First-principles data

Compound; Space group; System; Method; Remark; Result
ordered GeSe0.75S0.25; #2; germanium-site cobalt, ordered alloy, 2i site coordinated by 1 S and 2 Se, mean distance 2.53 Å; r²SCAN+rVV10 with HSE06 band edges; this method missed its lab check on levels; "zero phonon line (electron capture at charge 0) 0.82 eV; relaxation energy (electron capture at charge 0) 0.16 eV; mean phonon energy (electron capture at charge 0) 15 meV; lower bound on the Huang Rhys factor (electron capture at charge 0) 11.1; classical barrier to nonradiative capture (electron capture at charge 0) 0.66 eV; emission width at 300 K (electron capture at charge 0) 0.22 eV"
amorphous In-Zn oxide (In:Zn = 5:1); -; "In atom (bonded to 5 O; 2.87 Å from the defect) at interstitial H (charge +1; as a hydroxyl; nearest metals In at 2.6 Å, In at 2.8 Å, In at 2.9 Å, In at 2.9 Å and In at 3.1 Å)"; r2SCAN; "not checked against measurements; a learned potential made the glass; without the cell's charged background, about 0.2 eV higher per unit of positive charge; with the core hole its sign may differ"; "initial-state In 1s binding-energy shift (relative to its element's mean in the defect-free film) 0.55 eV; initial-state In 1s binding-energy shift (relative to the same atom without the defect) 0.41 eV"
MoP; P-6m2; dissolved Pd, rich limits set by the pure elements or spontaneous vacancies, ignoring other compounds; RPBE on r²SCAN geometries; "the same calculation in r2SCAN missed its lab check; this route is in doubt"; "equilibrium activation energy of diffusion by Mo vacancies, from its most stable site (Mo-rich) 5.60 eV; equilibrium activation energy of diffusion by Mo vacancies, from its most stable site (P-rich) 4.35 eV"
amorphous Ga-Zn mixed oxide with a molar Ga-to-Zn ratio of 5:1; -; O atom (bonded to 2 Ga and 1 Zn at 1.85 to 1.99 Å), melt-quench model no. 3, without defects; r2SCAN; "such values missed their lab check; a learned potential made the glass"; "quadrupole coupling C_Q of ¹⁷O 5.03 MHz; field-gradient asymmetry η 0.69"
Ta_1 on Re(0001); -; -; transition-state theory on PBEsol; "the same calculation in r2SCAN+rVV10 missed its lab check on barriers; the prefactor is assumed, and may be tenfold off"; "rate per path of hopping in the easiest direction (25 °C) 5.5e+08 s⁻¹; rate per path of hopping in the easiest direction (100 °C) 4.5e+09 s⁻¹; rate per path of hopping in the easiest direction (250 °C) 5.3e+10 s⁻¹; rate per path of hopping in the easiest direction (400 °C) 2.2e+11 s⁻¹"
amorphous In-Ga-Zn oxide (In:Ga:Zn = 3:1:1); -; "In atom (bonded to 5 O; 3.58 Å from the defect) at interstitial H (charge -1; as a hydroxyl; nearest metals In at 2.6 Å, Zn at 2.8 Å, In at 2.8 Å, In at 2.9 Å and In at 3.0 Å)"; LAK on r²SCAN geometries; "such values missed their lab check, which had only other elements; a learned potential made the glass; it may ionize in a larger cell; metals trap two of the electrons, and in HSE06 such forms are almost never as stable as charge +1; includes a lasting rearrangement of the glass"; quadrupole coupling C_Q of ¹¹⁵In 225 MHz
amorphous In-Ga mixed oxide with a molar In-to-Ga ratio of 3:1; -; "O atom (bonded to 3 In; 3.34 Å from the defect) at interstitial H (charge -1; as a hydroxyl; nearest metals In at 2.4 Å, In at 2.6 Å, In at 2.8 Å, In at 2.8 Å and In at 3.5 Å)"; LAK on r²SCAN geometries; "such values missed their lab check; a learned potential made the glass; it may ionize in a larger cell; metals trap two of the electrons, and in HSE06 such forms are almost never as stable as charge +1; includes a lasting rearrangement of the glass"; quadrupole coupling C_Q of ¹⁷O 4.64 MHz
amorphous In-Ga oxide (In:Ga = 1:5); -; "O atom (neighbours Ga at 1.85 Å (which has 4 O), Ga at 1.85 Å (4 O), Ga at 1.97 Å (5 O); 2.5 Å from the defect) at an O vacancy (charge 0; the missing O was bonded to 3 Ga; nearest metals Ga at 1.5 Å, Ga at 2.0 Å, Ga at 2.1 Å, In at 3.5 Å and Ga at 3.7 Å)"; r2SCAN; "not checked against measurements; a learned potential made the glass; with the core hole its sign may differ"; "initial-state O 1s binding-energy shift (relative to its element's mean in the defect-free film) 0.44 eV; initial-state O 1s binding-energy shift (relative to the same atom without the defect) 0.56 eV"
otherwise H-covered diamond(110); -; reaction BH3(g) → BH2* + H* (dissociative adsorption) at two bonded surface atoms (bare C and bare C), 1.07 nm² cell; RPBE//r²SCAN+rVV10; r2SCAN+rVV10 missed its lab check on barriers; "activation barrier (from the adsorbed state) 0.15 eV; transition-state energy (relative to the separated reactants) -0.83 eV; reverse barrier 1.52 eV"
amorphous In-Ga mixed oxide with a molar In-to-Ga ratio of 1:1; -; O atom (bonded to 1 In and 2 Ga at 1.85 to 2.07 Å), melt-quench model no. 6, without defects; r2SCAN; "such values missed their lab check; a learned potential made the glass"; "quadrupole coupling C_Q of ¹⁷O 4.65 MHz; field-gradient asymmetry η 0.28"
Sn_Ti-doped cubic SrTiO3 (Pm-3m) at 3.7% Ti-site occupancy (6.2×10^20 cm^-3); -; periodic dopants in charge state q = 0, undoped lattice parameters from r2SCAN, w/o SOC; LAK on r²SCAN geometries; "not checked against measurements; forms that distort the whole host were lower"; number of free carriers per dopant in the host's bands 0.00
interstitial F near the a-HfO2/a-InGaZn4O7 interface; -; 3.3 Å into the amorphous InGaZn4O7 from interface 1, bonded to 1 In + 1 Zn at charge -1, Fermi level at the VBM of amorphous InGaZn4O7, against F2 molecules; r2SCAN; "one site in one model; includes a wider rearrangement of the stack; not converged with the cell's size; not checked against measurements"; formation energy (charge -1) -1.20 eV
the second intermediate in the aqueous cleavage of the Si-O bond of Si(OSiH3)(OH)2-OSiH3 (a cluster model of SiO2) by HF2⁻; -; "2 further explicit waters, etchant at 1 mol/L, associative path; at this point: adduct"; ωB97M-V/SMD//B3LYP-D4; -; "Si-O Wiberg bond order (bond to the leaving group) 0.40; intrinsic atomic orbital charge on the central Si 1.91 e; intrinsic atomic orbital charge on the leaving O -0.88 e; Si-F Wiberg bond order (new bond) 0.50"
tetragonal (P42/nmc) ZrO2 with Nd on 6.25% of the cation sites and compensating vacancies on 1.56% of the O sites; -; clamped to the polar phase's (001) plane at -2% biaxial strain, in its own lowest orientation, one quasi-random Zr30Nd2O63 cell; r2SCAN; the same calculation in r2SCAN+rVV10 missed its lab check; energy relative to the polar Pca21 film -3.0 meV per formula unit
amorphous In-Zn oxide (In:Zn = 1:1); -; "Zn atom (bonded to 4 O; 3.83 Å from the defect) at interstitial H (charge -1; as a hydroxyl; nearest metals Zn at 2.6 Å, Zn at 2.6 Å, In at 2.7 Å, In at 2.7 Å and Zn at 3.0 Å)"; HSE06 on r²SCAN geometries; "such values missed their lab check; a learned potential made the glass; it may ionize in a larger cell; metals trap two of the electrons, and in HSE06 such forms are almost never as stable as charge +1; includes a lasting rearrangement of the glass"; quadrupole coupling C_Q of ⁶⁷Zn -18.1 MHz
bare α-quartz SiO2(0001), closed by siloxane bridges; -; one impact of a neutral 50 eV Ar atom, incident at 90° to the surface plane, undeflected path 1.66 and 1.59 Å from O atoms at the top and 0.2 Å below it, respectively, target temperature 0 K, depth increasing inward from the highest host atom; r²SCAN molecular dynamics; one trajectory, not a mean; "distance from the projectile to its nearest atom (at 0.8 fs) 3.32 Å; distance from the projectile to its nearest atom (at 5 fs) 2.78 Å; distance from the projectile to its nearest atom (at 9.2 fs) 2.30 Å; distance from the projectile to its nearest atom (at 13.5 fs) 1.95 Å; distance from the projectile to its nearest atom (at 18.2 fs) 1.79 Å; distance from the projectile to its nearest atom (at 23.3 fs) 1.94 Å"
monolayer α-In2Se3-type AlInTe3 whose planes run Te, Al, Te, In, Te from the bottom; -; centred-middle-anion AbCaB stacking, both metals sixfold, clamped to the polar lattice, referenced to the polar form with its fourfold metal below; PBEsol; "not checked against measurements; the gap closes away from the polar form, so it's sensitive to the k-mesh"; energy relative to the polar form 134.44 meV per 5-atom cell
clean TiN(100); -; C atom (bonded to H, 2 C and Co) of intact adsorbed CoCp(CO)2, at a coverage of 0.86/nm²; RPBE ΔSCF on r²SCAN+rVV10 geometries; "not checked against measurements; partly dissociated, with a bond stretched by over 18%"; core-level C 1s binding-energy shift (relative to C bonded to H, 2 C and Co in gaseous CoCp(CO)2, after adding the adsorbate-free surface's work function) -3.73 eV
NbC; Fm-3m; Zn migration by the vacancy mechanism, on C's site, paired with a vacancy of C; PBEsol on r²SCAN geometries; "not checked against measurements; the ideal crystal is unstable in this method; activation energies built on it missed their lab check"; "migration barrier (in all three dimensions) 2.68 eV; top of the highest hop in which the guest moves (above the lowest guest-vacancy pair) 2.68 eV"
monoclinic zirconium oxide; #14; defect pair of oxygen-site carbon and oxygen-site nitrogen, charge +2, spin 1/2, on the O site with 3 Zr at a mean 2.09 Å and the O site with 3 Zr at a mean 2.09 Å, about C1 symmetry, nucleus: O with 4 Zr at 2.09 to 2.32 Å, 4.09 Å from the atom with the most spin; HSE06; -; "principal ¹⁷O hyperfine value (smallest in size) -5.26 MHz; principal ¹⁷O hyperfine value (middle in size) -5.36 MHz; principal ¹⁷O hyperfine value (largest in size) -13.3 MHz; core-polarization part of the isotropic ¹⁷O hyperfine coupling 1.84 MHz"
reaction CH3OH* + Cl* → CH3O* + HCl* on Rh(211) precovered with 5.6 Cl per nm²; -; cell cross-section 1.07 nm^2; r²SCAN+rVV10//rev-vdW-DF2; "not checked against measurements; the slab's lower magnetic state isn't used"; reaction energy (each species adsorbed separately) 1.02 eV
tetragonal (P42/nmc) Hf0.5Zr0.5O2 with Zn on 6.25% of the cation sites and W on 6.25% of the cation sites; -; stress-free, one quasi-random Hf14Zr14Zn2W2O64 cell; r²SCAN+rVV10; -; "effective coordination number of Zn 4.2; mean bond length of Zn 2.014 Å; effective coordination number of Hf 6.2; mean bond length of Hf 2.120 Å; effective coordination number of Zr 6.3; mean bond length of Zr 2.133 Å"
reaction Ni(PF3)4* → Ni(PF3)3* + PF3* on Ni/Si-terminated NiSi(111) precovered with 2.6 N(CH3)2 per nm²; -; cell cross-section 1.54 nm^2; harmonic transition-state theory on rev-vdW-DF2; "this method missed its lab check on clean surfaces' barriers; no saddle was found on the path; may be too fast, as any rise to the separated fragments isn't counted"; "log10 of the forward rate constant in s⁻¹ (200 °C) 3.0; log10 of the forward rate constant in s⁻¹ (300 °C) 5.0; log10 of the forward rate constant in s⁻¹ (400 °C) 6.5; log10 of the reaction probability per collision from the gas (300 °C, if the layer doesn't block it) -8.2"
tantalum mononitride; #187; tantalum-site bismuth, element-rich limits at μi = μi(pure element) or where a vacancy formation energy reaches zero, other compounds neglected; PBEsol on r²SCAN geometries; not checked against measurements; "solution energy (Ta-rich, Bi from bulk Bi) 6.93 eV; solution energy (N-rich, Bi from bulk Bi) 4.26 eV"
Tl-doped 3C-SiC (F-43m) with 3.12% of the Si sites substituted (1.5×10²¹ cm⁻³); -; periodic dopants in charge state q = 0, undoped lattice parameters from r2SCAN, w/o SOC; HSE06 on r²SCAN geometries; "not checked against measurements; its carriers are neither clearly free nor bound; the valence band edge is ill-defined"; "shift on doping of the lowest level into which the valence band edge splits (minority spin) -0.328 eV; spectral weight of the lowest level into which the valence band edge splits (minority spin) 54 %; shift on doping of the second-lowest level into which the valence band edge splits (minority spin) 0.527 eV; spectral weight of the second-lowest level into which the valence band edge splits (minority spin) 41 %"
elementary step SiH2Br* + * → SiHBr* + H* on Mo5Si3(110) with Si termination; -; -; optB88-vdW//rev-vdW-DF2; not checked against measurements; reaction energy (each species adsorbed separately) -0.08 eV
monoclinic hafnium dioxide; -; defect pair of hafnium-site lutetium and hafnium-site niobium, charge +1, spin 1/2, about C1 symmetry, nucleus: Nb with 7 O at 1.89 to 2.25 Å, part of the defect, 3.7 Å from the atom with the most spin; r²SCAN on HSE06 geometries; -; net spin on the atom (in its Voronoi cell) -0.003 electrons
vacuum-separated Hf0.5Zr0.5O2 (101) slab containing 8 cation planes and constructed from the nonpolar orthorhombic structure (space group Pbcn); -; indexing cell: 4.9 × 5.7 × 5.2 Å, cation order: alternating Hf/Zr planes, H2O coverage: 2 per 41 Å² cell on each face; r²SCAN on r²SCAN+rVV10 geometries; "not checked against measurements; it may have no barrier to the lower form; only metastable"; energy relative to the bulk monoclinic (P21/c) phase and free H2O at 0 K 196.5 meV per cation
β-gallia; -; defect pair of gallium-site aluminum and gallium-site zinc, charge +1, spin 1, on the Ga site with 4 O at a mean 1.84 Å and the Ga site with 6 O at a mean 2.00 Å, about C1 symmetry, nucleus: O with 3 Ga at 1.86 to 2.01 Å, 2.41 Å from the atom with the most spin; r²SCAN on HSE06 geometries; in a test radical the isotropic part was over 25% off the all-electron value; "isotropic ¹⁷O hyperfine coupling a -26.3 MHz; axial ¹⁷O hyperfine coupling b (A∥ = a + 2b) -19.2 MHz"
hydroxyl-covered anatase TiO2(001) with a terminal OH density of 4.7 × 10¹⁴ cm⁻²; -; N atom (bonded to 2 C) of intact adsorbed 1,2,4-triazole, at a coverage of 0.78/nm²; r²SCAN+rVV10; the real surface's full reconstruction is left out; "shortest bond length N-C 1.33 Å; longest bond length N-C 1.34 Å; height above the adsorbate-free surface's top heavy atom 2.5 Å"
gas-phase dissociation YCl2(OSiMe3)⁻ → YCl2 + OSiMe3⁻; -; -; ωB97M-V//ωB97X-D3(BJ); not checked against measurements; dissociation energy at 0 K 4.06 eV
MgO; Fm-3m; Os on Mg's site, charge -1, spin 1/2, about D4h symmetry, nucleus: Os with 6 O at 2.19 to 2.43 Å, part of the defect and with the most spin; HSE06; "transition-metal guests' couplings missed their lab check; much of the isotropic part may be the PAW potential's error; the PAW potential made test molecules' isotropic parts too large; the orbital term is left out, and may be large; the isotropic part lacks core polarization; in a test radical the isotropic part was over 25% off the all-electron value"; isotropic ¹⁸⁹Os hyperfine coupling a 877 MHz